crystal & symmetry & theory & formation energy [eV per atom] \\
\hline
SrMgTiO4 & P4mm & r2SCAN & -3.2 \\
Hf2Pd2In & P4/mbm & r2SCAN & -0.7 \\
CoSn-type TlPt & - & r2SCAN+rVV10 & -0.1 \\
orthorhombic PdCs2As2 & #63 & r2SCAN & -0.7 \\